Calculated properties

Ni5 Pt1 Ti6 [P-1]
functional: r2SCAN
plasma energy: 2.29 eV
Fermi velocity v_F (rms): 1.87 ×10⁵ m/s
ρ_0λ product: 19.4 ×10⁻¹⁶ Ω m²
smallest principal plasma frequency: 1.78 eV
maximum plasma frequency: 2.89 eV
resistivity scaling figure of merit ρλ for the best axis: 12.9 ×10⁻¹⁶ Ω m²

Al1 Ga4 Zn1 [C2/c]
functional: r2SCAN
ε_2^inter(0.5 eV): 183
ε_2^inter(0.75 eV): 100
ε_2^inter(1 eV): 65
ε_2^inter(1.25 eV): 52
ε_2^inter(1.5 eV): 46
ε_2^inter(2 eV): 25

Al1 Ru4 Sc1 Zr2 [R-3m]
functional: r2SCAN
shear modulus μ: 81.3 GPa
Young's modulus: 213 GPa
Poisson's ratio: 0.31
mass density: 8.53 g/cm^3
bulk modulus B: 187 GPa
universal elastic anisotropy (A_U): 0.28

Ag2 Si2 Sr1 [P4/nmm]
functional: r2SCAN
ε_2^inter(3 eV): 7.5
ε_2^inter(5 eV): 7.0

Ca3 O6 Te1 [R3]
functional: r2SCAN
bandgap pressure coefficient α_P: 73.1 meV/GPa
calculated V(dE_g/dV): -7.88 eV
calculated volume deformation potential of the minimum direct band gap: -8.87 eV
bulk modulus B: 108 GPa

Ca1 Pd3 Zr2 [P4/mmm]
functional: r2SCAN
formation energy per atom: -0.7 eV atom⁻¹

C1 Co2 Nd2 Si1 [Immm]
functional: r2SCAN
remark: 4f moments left out
d ln M/d ln V: 5.50
bulk modulus B: 104 GPa

As3 Ge1 Na1 [P21/m]
functional: r2SCAN+rVV10
calculated E_g (direct): 0.59 eV

Ag1 Sc2 Zn1 [Pmma]
functional: r2SCAN
cell volume per atom: 19 Å^3/atom

Pt5 Sc4 Y1 [P4/mmm]
functional: r2SCAN
ε_2^inter(0.5 eV): 48
ε_2^inter(0.75 eV): 51
ε_2^inter(1 eV): 20
ε_2^inter(1.25 eV): 18
ε_2^inter(1.5 eV): 12
ε_2^inter(2 eV): 7.8

K4Zn3PdF12 [Im-3m]
functional: r2SCAN
cell volume per atom: 14 Å^3/atom

Ca2 Co1 N2 Ni1 [P42/mnm]
functional: r2SCAN
reflectivity at 450 nm: 34 %
reflectivity at 550 nm: 42 %
reflectivity at 633 nm: 45 %
reflectivity at 650 nm: 45 %

Li2CaPaS4 [I-4m2]
functional: r2SCAN
Pa–S nearest-neighbor distance: 2.68 Å
Ca–S nearest-neighbor distance: 2.77 Å
Li–S nearest-neighbor distance: 2.77 Å

SrSc4O6 [Cmcm]
functional: r2SCAN
formation energy per atom: -3.4 eV atom⁻¹

Pt2 Rh1 Zn6 [C2/m]
functional: r2SCAN
cell volume per atom: 14 Å^3/atom

B4 Pd1 Sc1 [Pbam]
functional: r2SCAN
absolute value of the nuclear quadrupole coupling constant of palladium: 6.25 MHz
highest NQR transition frequency for Pd: 1.81 MHz

Ag2 Cl8 Na1 Tc1 [P2/m]
functional: HSE06
calculated energy gap: 0.3 eV

Al2 B28 Zr1 [P1]
functional: r2SCAN
average Bader volume of Zr: 13.3 Å³
average Bader volume of Al: 5.0 Å³
average Bader volume of B: 7.9 Å³

Mg1 Pt6 Rh1 [P4/mmm]
functional: r2SCAN
unscreened plasma energy of the conduction electrons: 5.60 eV
lowest bare plasma energy over all polarisations: 5.52 eV
−ε_1/ε_2 at 633 nm: 0.73
α_s (opaque sample): 26 %
visible transmittance T_vis at a film thickness of 10 nm: 17 %
hyperbolic window width: 0.00 eV

Li2SbBS4 [Pmn21]
functional: HSE06
calculated energy gap: 1.8 eV

Na14Mn2O9 [P-3]
functional: r2SCAN+U
depth of the opposite-spin VBM below the overall VBM: 1.21 eV
spin splitting between the conduction band edges: 0.25 eV

Au1 Fe1 Hf2 [P4/mmm]
functional: r2SCAN
average interband dielectric loss factor ε″ over the 800–2500 nm band: 33

K3YF6 [P21/c]
functional: r2SCAN
out-of-plane hole effective mass (⊥ ab): 14 m_0
effective mass of holes in the b direction: 30 m_0

Ag1 Fe4 Zr5 [P4/mmm]
functional: r2SCAN
reflectivity at 450 nm: 52 %
reflectivity at 550 nm: 52 %
reflectivity at 633 nm: 53 %
reflectivity at 650 nm: 53 %

B1 Pt2 Yb1 [P6222]
functional: r2SCAN
cell volume per atom: 16 Å^3/atom

CsFePuS3 [P21/m]
functional: r2SCAN+rVV10
magnetic moment on the iron atom: -3.24 Bohr magnetons
magnetic moment on the plutonium atom: 4.59 Bohr magnetons

ZnTi2Se4 [Fd-3m]
functional: r2SCAN
lightness (L*): 63
CIELAB a*: -1
yellowness (b*): -1
metric chroma C*_ab: 2

Ge3 La2 P1 Pt4 [P-4m2]
functional: r2SCAN
Fermi-level density of states g(E_F) in the presence of SOC: 0.56 per eV per atom

Ag2 Ba1 S1 Se3 Ti1 [P1]
functional: r2SCAN+SOC
spin splitting ΔE_VB: 0.00 meV
coefficient α of the SOC-induced valence-band spin splitting: 0.10 eV Å
spin splitting of the conduction band: 2 meV

Na4 Rb2 Sn2 Zn1 [C2/m]
functional: r2SCAN
calculated band gap with SOC: 0.00 eV

Fe3 Ni12 Si1 [P4/mmm]
functional: r2SCAN
shortest Ni–Ni distance: 2.45 Å
Ni–Si nearest-neighbor distance: 2.45 Å
Fe–Ni nearest-neighbor distance: 2.48 Å

Sr2FeGeN [P21/m]
functional: r2SCAN
electric field gradient V_zz at Fe: 0.61 ×10²¹ V/m²
η_Q(Fe): 0.24
electric field gradient V_zz at Ge: 5.99 ×10²¹ V/m²
η_Q(Ge): 0.35
absolute value of the nuclear quadrupole coupling constant of germanium: 28.4 MHz
highest NQR transition frequency for Ge: 4.69 MHz